CdTl2GeS4 (I-42m) / r²SCAN / ΔH_f: -0.6 eV atom⁻¹